We ran r2SCAN on orthorhombic CdMgSTe (I212121, #24) and found that its a is 6.147 Å, its lattice parameter b is 6.155 Å and its unit-cell edge length c is 12.19 Å. We ran r2SCAN+D3(BJ) on Y4InSe3 (I4/mmm) and found that its DOS near E_F (about ±0.4 eV) is 0.275 states/eV per atom. We ran optPBE-vdW on tetragonal Zn2AuNi3(110) surface (P4/mmm, #123) (4.0 Å thick) (remark: doubtful: it includes the strain energy of another functional's geometry) and found that its surface energy is 1.3 J/m². We ran r2SCAN+rVV10 on a N substitutional on S (site 1 of 3) in rhombohedral Sc2Sb2S3Se3 (R3m, #160) (1/12 substitution) (remark: doubtful) and found that its ΔE_sub is 2.6 eV. We ran HSE06 on orthorhombic Sc7Ge2Te2 (Imm2, #44) and found that its computed E_gap is 0.0 eV. We ran r2SCAN on orthorhombic Al3Ag4(100) surface (Immm, #71) (6.1 Å thick) and found that its vacuum work function is 4.2 eV. We ran PBEsol on trigonal In4Ca3Ge2 (P31m, #157) and found that its DOS near E_F (about ±0.4 eV) is 0.372 states/eV per atom. We ran r2SCAN on trigonal MoNb2ZrN4 (P3m1, #156) and found that its DOS near E_F (about ±0.2 eV) is 0.393 states/eV per atom. When a Mn substitutional on Nb (5-fold site) in tetragonal Nb4N3 (1/20 substitution) is calculated with PBEsol, the ΔE_sub is 2.0 eV. When Sn3Si3N8 (Imm2) is calculated with HSE06, the harmonic mean of the directional hole effective masses is 0.717 m_0, the Hill-averaged shear modulus G_H is 130.7 GPa, the Young's modulus E in the Hill approximation is 332.8 GPa, the Voigt-Reuss-Hill Poisson ratio ν_VRH is 0.273, the empirically estimated Vickers hardness is 19.73 GPa and the aggregate compressional wave velocity V_P is 8.224 km/s. We ran r2SCAN+rVV10 on Al2Ga2TeSeS2 (Cm) and found that its computed E_gap is 1.4 eV. We ran evGW@r2SCAN on monoclinic Zn2Si2As3P (C2, #5) and found that its computed E_gap is 1.8 eV. When a F substitutional on O (site 2 of 4) in rhombohedral ZnSc2O4 (R3m, #160) (1/16 substitution) is calculated with PBEsol, the ΔE_sub is 1.5 eV. When the (010) surface of LaBiO2Se (P21/m) (6.1 Å film) is calculated with r2SCAN+D4, the electron affinity (EA) is 2.1 eV. We ran r2SCAN+D4 on monoclinic Zn4Ag(001) surface (C2/m, #12) (11.6 Å thick) and found that its vacuum work function is 4.2 eV. When hexagonal SnCrO2 (P63/mmc, #194) is calculated with r2SCAN+rVV10, the near-E_F spin polarization is 8.89 % and the maximum local spin moment is 2.619 Bohr magnetons.